Computed values

A Cl atom (in BCl2; bonded to B, and to Ir of the surface) of reacted BCl3 (split into BCl2 (on Ir) and Cl (on Ir)) on bare (111)-oriented iridium surface (coverage 0.98 per nm²) was studied in PBEsol ΔSCF on r2SCAN+rVV10 geometries (remark: its lab check passed, but had no case like this; other products may be lower), where its Cl 2p3/2 binding energy (referenced to the Fermi level, calibrated to one measured line) equals 199.20 eV.

A Cl atom (bonded to Al, and to Si of the surface; one of 2 alike) of intact adsorbed AlCl3 on bare Si(100), with buckled dimers (p(2×2)) (coverage 0.85 per nm²) was studied in HSE06 ΔSCF on r2SCAN+rVV10 geometries (remark: its lab check passed, but had no case like this), where its Cl 2p3/2 core-electron binding energy (CEBE) from the adsorbate-free substrate's vacuum level on a scale anchored to one measured line equals 204.82 eV.

Within PBEsol ΔSCF on r2SCAN+rVV10 geometries, a Cl atom (in Cl4W; bonded to W, and to Ru of the surface; one of 3 alike) of the adsorbed product of the step WCl5 → WCl4* + Cl* on bare (0001)-oriented ruthenium surface (coverage 0.99 per nm²) (remark: its lab check passed, but had no case like this; the product may have lower forms) is found to have a Cl 2p3/2 binding energy (referenced to the Fermi level, calibrated to one measured line) of 198.95 eV.

Within HSE06 ΔSCF on r2SCAN+rVV10 geometries, a Cl atom (in Cl3Ti; bonded to Ti, and to Al of the surface) of reacted TiCl4 (split into Cl3Ti (on Al and O) and Cl (on Al)) on bare a-Al2O3 (coverage 0.90 per nm²) (remark: its lab check passed, but had no case like this; one small patch, and a learned potential made the glass; other products may be lower) is found to have a Cl 2p3/2 core-electron binding energy (CEBE) from the adsorbate-free substrate's vacuum level on a scale anchored to one measured line of 205.93 eV.